First-principles data

compound; symmetry; system; functional; result
Al₃As₂Sb; P3m1; -1% (0001) biaxial strain; RS-DDH; calculated lowest direct bandgap 1.315 eV
VCr₂Co₆Al₃; Immm; -; DFT (PBEsol); bulk modulus B_0 218 GPa
sodium bismuth sulfide; I4₁/amd; -; DFT (PBEsol); mean atomic volume 23 Å³ per atom
Zn₃Ru; P6₃/mmc; -; DFT (PBEsol); electrical resistivity at 300 K 21 μΩ-cm
Ga₂S₂Te; Cc; +3% [100] uniaxial strain; r²SCAN+SOC; "energy difference ΔE with respect to the unstrained lattice 3.368 meV/atom; longitudinal stress in uniaxial tension (+) or compression (−) 1.321 GPa"
defect chalcopyrite HgAl2Se4; I-4; -; DFT-LDA; calculated bandgap 1.4 eV
V3S2; I4/mmm; at 3 GPa; rVV10; near-Fermi-level density of states (DOS, window half-width ≈ 0.2 eV) 0.712 states/eV per atom
Ti₃Se; Cmcm; -; HSE06 hybrid DFT; mean atomic volume 16 Å³ per atom